Simulation summary

At the GGA-PBEsol level, a two-dimensional (2D) nanosheet of vanadium(IV) sulfide (VS2) (with the lattice vectors of TaS2) (remark: without LO-TO splitting) shows a highest phonon wavenumber at q = 0 (without LO–TO splitting) of 370 1/cm.
At the MACE-MPA-0 (machine-learned potential) level, In8AsPS4 (space group Amm2, orthorhombic) (remark: without LO-TO splitting) shows a highest phonon wavenumber at q = 0 (without LO–TO splitting) of 269 1/cm.
According to MACE-MPA-0 (machine-learned potential), Ga2AgLiSe4 (space group I-4, tetragonal) (remark: without LO-TO splitting) has a highest phonon wavenumber at q = 0 (without LO–TO splitting) of 302 1/cm.
At the GGA-PBEsol level, dinickel nitride (Ni2N) (space group Pbcn, orthorhombic) (remark: without LO-TO splitting) shows a highest phonon wavenumber at q = 0 (without LO–TO splitting) of 585 1/cm.